Computed values

When BiNbO4 in P2/c is calculated with DFT-PBEsol, the bulk modulus is 136 GPa.
We ran HISS on Ta3NbCr2 in P4/mmm (remark: doubtful: the k-mesh, or the interpolation on it, may be too coarse) and found that its lowest optical phonon at the zone centre (negative if imaginary) is -50.57 cm⁻¹.